cubic WN [Pm3̄m, cubic], interstitial Cr (Crᵢ) diffusion by PBEsol on r2SCAN geometries (remark: not checked against measurements) -> migration barrier in all three dimensions 5.91 eV, solution energy at the highest saddle point, relative to bulk Cr 5.36 eV